orthorhombic Na₃GaGeO₅ (Pna2₁, no. 33) was studied in r2SCAN meta-GGA, where its magnetic moment per atom equals 0.00 μ_B/atom.